DFT results

The (110) surface of La2Ni2Au (Cmmm) (11.3 Å film) was studied in HSEsol, where its computed band gap equals 0.00 eV.

trigonal Ga₃N₂P (112̄0) (P3m1) (6.8 Å film) was studied in HSE12, where its computed band gap equals 2.07 eV.

trigonal YZr₃C₂S₂ (112̄0) (P3m1) (8.6 Å film) was studied in HSE, where its computed band gap equals 0.00 eV.

Within r²SCAN, orthorhombic CsK₂Br₃ (Immm) is found to have a computed band gap of 4.90 eV.

trigonal TaCrN (101̄0) (P31m) (13.1 Å film) was studied in PBEsol+DMFT, where its computed band gap equals 0.00 eV.

monoclinic In₂Al₆As₆BiSb (Cm) was studied in HSE, where its computed band gap equals 0.75 eV.

Within GAM, monoclinic ordered PbS₀.₂Te₀.₈ (100) (C2/m) (12.9 Å film) is found to have a computed band gap of 0.98 eV.

Within HSE, the (11-20) surface of YCuSe2 (P3m1) (6.1 Å film) is found to have a computed band gap of 2.05 eV.